triclinic C3H5NTe2 (P-1), at 1 gigapascals
functional: r²SCAN+D3(BJ)
average volume per atom: 14 Å³/atom

orthorhombic Cs2 Si1 Zn1 (Cmcm), (001) in-plane biaxial strain of -1%
functional: DFT-HSE06
average volume per atom: 38 Å³/atom

tetragonal Ba1 N1 Pt1 (P4_2/mmc)
functional: PET-OMAD-S (machine-learned potential)
average volume per atom: 21 Å³/atom

orthorhombic In5 N2 Sb3 (Imm2)
functional: DFT-PBEsol
average volume per atom: 23 Å³/atom